Computed values

Q: What does B2GP-PLYP-D3(BJ)//ωB97X-D3(BJ) give for gaseous AsF2Cl (name: chlorodifluoroarsine) (remark: not checked against measurements)?
A: The adiabatic ionization energy is 11.43 eV, the adiabatic electron affinity is 1.24 eV and the anion VDE is 3.45 eV.

Q: What does PBEsol give for Ru_3 supported on β-Si₃N₄ (101̄0) with 4.5 NH₂ per nm² and 4.5 NH per nm² (minimum-energy configuration found, non-reacted with the surface) (remark: the same calculation in r2SCAN+rVV10 missed its lab check; may include a change of the surface itself; rests on an intact structure that is metastable against reacting with the surface)?
A: The Eb/n relative to isolated adatoms (positive = attractive) is 1.07 eV, the dissociation energy for loss of one atom as an isolated adatom is 2.31 eV, the energy per atom relative to the bulk metal is 3.84 eV and the energy released per atom on forming the adsorbed cluster from free gas-phase atoms (positive if exothermic) is 3.93 eV.

Task: estimate the LAK on r²SCAN geometries result for a Zn atom (neighbours O at 1.98, 1.98 and 2.00 Å; H at 1.82 Å; nearest metal In at 3.11 Å; 1.82 Å from the defect) at an O vacancy holding two H (charge +1; as two H on metals; the missing O was bonded to 1 In and 3 Zn; nearest metals Zn at 2.0 Å, Zn at 2.1 Å, In at 2.2 Å, Zn at 2.8 Å and Zn at 3.3 Å) in In-Ga-Zn oxide (amorphous, 3:1:1 metal atomic ratio) (remark: a learned potential made the glass; the structure isn't a minimum in HSE06; this form is never the stable one in HSE06).
Answer: s-orbital spin population in the atom's PAW sphere -0.004 electrons, l = 1 projected spin population in the atom's PAW augmentation sphere 0.014 electrons and d spin density integrated over the atom's PAW sphere 0.033 electrons

Q: What does HSE06 (relaxed in HSE06) give for an interstitial O₂ molecule in a-InGaZnO of composition In:Ga:Zn = 10:1:1 (site: beside a void, species at charge 0: triplet O₂, metal bonds: Zn at 2.32 Å for one O and none for the other, Fermi level: CBM, reference: O₂ gas) (remark: a learned potential made the glass; not checked against measurements, and a related check on crystals missed; without dispersion; one site in one model)?
A: The E_f (q = 0) is 0.59 eV and the E_f (q = -2) is 0.24 eV.

Q: What does ωB97X-D3(BJ) give for the gas-phase reaction Si(CH3)3(NHSi(CH3)3) + Si(OH)(OSiH3)3 → Si(OH)(CH3)3 + Si(CH3)3(NHSi(OSiH3)3) (second reactant: a molecular model of a lone silanol; surface modeled: silica)?
A: The entropy change from separated reactants to the transition state on the singlet potential energy surface at 298 K and 1 bar is -279.5 J/(mol K) and the ΔZPE‡ (singlet, relative to separated reactants) is 17.8 kJ/mol.

Q: What does rev-vdW-DF2 give for SiClF₃(ads) on Mo₅Si₃(110) with Si termination (remark: this method missed its lab check on binding energies)?
A: The adsorption free energy in the harmonic approximation at 200 °C and 10 Pa is 0.89 eV, the adsorption free energy in the harmonic approximation at 300 °C and 10 Pa is 1.11 eV and the adsorption free energy in the harmonic approximation at 400 °C and 10 Pa is 1.34 eV.

Task: estimate the r²SCAN + Landauer transport result for fcc-Cu(111)/hcp-Ru(0001)/fcc-Cu(111) with a 2-atomic-layer Ru film (stacking sequence from the bottom, 13:12:13 surface-cell match, coherency strain at most 1.8%, relative azimuthal rotation of close-packed rows between neighbours 16° then 16°, untwinned leads of identical orientation) (remark: this method missed its lab check on sharp joins of pure metals; an idealized interface).
Answer: area-specific resistance 0.474 fΩ m², electron reflection coefficient R (mean) 34.5 % and areal Landauer conductance 0.7282 ×10¹⁵ S/m²

Q: What does r2SCAN give for chlorine at the platinum position in diplatinum silicide [I4/mmm]?
A: The relaxation volume in a 216-site supercell is 8.4 Å³, the shortest defect–Si distance is 2.32 Å, the off-center displacement of the Cl defect atom is 0.51 Å and the Bader net charge of the chlorine atom forming the defect is -0.58 e.

Q: What does transition-state theory with Eckart tunneling on ωB97M-V//ωB97X-D3(BJ) (ωB97X-V for some structures) give for the ligand redistribution WOCl₄(g) + Zn(C₂H₅)₂(g) → WO(C₂H₅)Cl₃(g) + Zn(C₂H₅)Cl(g) (remark: not checked against measurements; overstated, as the saddle lies below the reactants; another path may be far faster)?
A: The log10 of the bimolecular rate constant in cm³/(molecule·s) at 100 °C (high-pressure limit) is -13.0, the log10 of the bimolecular rate constant in cm³/(molecule·s) at 200 °C (high-pressure limit) is -13.5, the log10 of the bimolecular rate constant in cm³/(molecule·s) at 300 °C (high-pressure limit) is -13.9 and the log10 of the bimolecular rate constant in cm³/(molecule·s) at 400 °C (high-pressure limit) is -14.1.

Q: What does PBE0-D3(BJ) give for gaseous AsMe2(OEt)?
A: The dipole moment is 0.67 D, the HOMO level is -6.73 eV, the computed E_gap (HOMO-LUMO) is 6.59 eV, the zero-point vibrational correction is 378.5 kJ/mol, the S° at T = 298 K is 401 J/(mol K) and the harmonic vibrational frequency of the most intense IR band is 1135 cm-1.

Task: estimate the PBEsol result for rocksalt MgO with 3 Mg replaced by Be in a supercell of 16 formula units (stress-free Cm structure, most stable atomic arrangement found) (remark: not checked against measurements).
Answer: lowest non-acoustic phonon frequency at the gamma point (32-atom cell, LO-TO splitting omitted) 183 cm-1 and highest zone-centre optical phonon frequency in the 32-atom cell without LO-TO splitting 899 cm-1

Q: What does ωB97X-D3(BJ) give for the reactant complex of the gas-phase insertion MoH2Cp2 + SiCl2 → MoH(SiHCl2)Cp2 (multiplicity: singlet)?
A: The entropy relative to the separated reactants at 298 K and 1 bar is -164.2 J/(mol K) and the Σq_Hirshfeld (atoms of reactant 1) is 0.36 e.

Q: What does r²SCAN+rVV10//rev-vdW-DF2 give for RhI_ad → Rh_ad + I_ad on RhAl (110) (Al/Rh termination) (remark: the same calculation in rev-vdW-DF2 missed its lab check)?
A: The Ea from the adsorbed reactant is 0.39 eV.

Q: What does r2SCAN give for the Σ17 (410)[001] symmetric tilt grain boundary in CsCl-type NiAl?
A: The minimum Al-Al internuclear distance is 2.57 Å, the minimum Al-Ni distance is 2.39 Å and the minimum Ni-Ni internuclear distance is 2.36 Å.

Task: estimate the PBEsol result for zinc monoxide [P6₃mc] (B4 structure, fully relaxed (pure) shear in the (0001)[11̄00] system) (remark: not checked against measurements).
Answer: engineering shear strain at peak shear stress 33.3 %

Q: What does HSE06 give for Cd_C in 4H-carborundum (2b site, CN = 4 (Si), d_avg = 1.88 Å)?
A: The closest cadmium–silicon distance, charge state +1 is 2.26 Å, the Cd displacement from the ideal lattice site, charge state +1 is 0.11 Å, the closest cadmium–silicon distance, charge state 0 is 2.26 Å, the Cd displacement from the ideal lattice site, charge state 0 is 0.08 Å, the closest cadmium–silicon distance, charge state -1 is 2.25 Å and the Cd displacement from the ideal lattice site, charge state -1 is 0.06 Å.